Calculated properties

wurtzite GaN [P63mc], Hg on Ga's site, charge +1, spin 1, about Cs symmetry, nucleus: N with 3 Ga at 1.95 to 1.96 Å and 1 Hg at 2.29 Å, with the most spin, mean of 2 alike by r2SCAN on HSE06 geometries → e²Qq/h (¹⁴N) 2.98 MHz, N↑ − N↓ in the atom's Voronoi cell 0.440 electrons
wurtzite aluminium nitride, tungsten at the aluminum position, charge +1, spin 1, about C3v symmetry, nucleus: N with 3 Al at 1.91 Å and 1 W at 2.09 Å, 2.09 Å from the atom with the most spin by r2SCAN on HSE06 geometries → e²Qq/h (¹⁴N) 0.90 MHz, N↑ − N↓ in the atom's Voronoi cell 0.096 electrons
HfZrO4 [Pc], N on O's site next to Y on Hf's site, polar orthorhombic phase, Hf and Zr in alternate (001) planes, charge +3, spin 1/2, on the O site with 2 Hf and 1 Zr at a mean 2.11 Å, about C1 symmetry, nucleus: N with 2 O at 1.33 to 1.35 Å, 2 Zr at 2.26 to 2.74 Å and 1 Y at 2.34 Å, part of the defect and with the most spin by r2SCAN on HSE06 geometries → e²Qq/h (¹⁴N) 4.88 MHz, N↑ − N↓ in the atom's Voronoi cell 0.524 electrons
zinc-blende boron nitride, boron-on-nitrogen antisite defect, charge +3, spin 1/2, about C1 symmetry, nucleus: N with 4 B at 1.48 to 1.58 Å, 2.69 Å from the atom with the most spin by r2SCAN on HSE06 geometries (remark: this charge is never the stable one) → e²Qq/h (¹⁴N) 0.29 MHz, N↑ − N↓ in the atom's Voronoi cell 0.032 electrons
beta-Si3N4 [P63/m], Ir on Si's site, charge 0, spin 1/2, about Cs symmetry, nucleus: N with 2 Si at 1.71 Å and 1 Ir at 1.86 Å, 1.86 Å from the atom with the most spin by r2SCAN on HSE06 geometries → e²Qq/h (¹⁴N) 0.66 MHz, N↑ − N↓ in the atom's Voronoi cell 0.077 electrons